Calculated properties

Formula	Case	Functional	Remark	Result
thermal ALD of CoSi on Co/Si-terminated CoSi(100) from CoCp2, then SiH4	doses: 10 Pa for 2 s then 100 Pa for 10 s, with 5 s purges	a mean-field microkinetic model on r2SCAN+rVV10//rev-vdW-DF2 (worse than guessing on published processes)	this model missed its lab check; growth from the precursor alone may be false; the model has no sink for the precursor's carbon, so any that stays limits growth; the slab's lower magnetic state isn't used; no growth of CoSi, with solid SiC favoured; that may be false, as this functional puts deposition too far uphill	net Co atom uptake per ALD cycle at 100 °C 0.00 atoms/nm²; net Si atom uptake per ALD cycle at 100 °C 0.00 atoms/nm²; net Co atom uptake per ALD cycle at 200 °C 0.00 atoms/nm²; net Si atom uptake per ALD cycle at 200 °C 0.00 atoms/nm²; net Co atom uptake per ALD cycle at 300 °C 0.00 atoms/nm²; net Si atom uptake per ALD cycle at 300 °C 0.00 atoms/nm²
thermal ALD, film: CoSi$_2$, starting surface: CoSi$_2$(110), mixed Co/Si termination, pulse sequence: Co(CO)$_3$(NO), SiHCl$_3$, H$_2$	doses: 10 Pa for 2 s then 100 Pa for 10 s then 100 Pa for 10 s, with 5 s purges	a mean-field microkinetic model on rev-vdW-DF2 (worse than guessing on published processes)	this model missed its lab check; the model has no sink for the precursor's carbon, so any that stays limits growth; some by-products' volatility is assumed; saturation is unsure, as dense layers rebuild the surface; self-limited growth, off the film's composition, with solid Si3N4 favoured	net Co atom uptake per ALD cycle at 400 °C 0.27 atoms/nm²; net Si atom uptake per ALD cycle at 400 °C 0.12 atoms/nm²
thermal-mode ALD Co on Co(0001) (precursor: CoH(PF$_3$)$_4$, co-reactant: CH$_3$OH)	doses: 10 Pa for 2 s then 100 Pa for 10 s, with 5 s purges	a mean-field microkinetic model on rev-vdW-DF2 (worse than guessing on published processes)	this model missed its lab check; may miss an oxide, with no Hubbard U; saturation is unsure, as dense layers rebuild the surface; unlimited, CVD-like growth from an endless supply of gas, with solid C favoured	net Co atom uptake per ALD cycle at 200 °C 2.6 atoms/nm²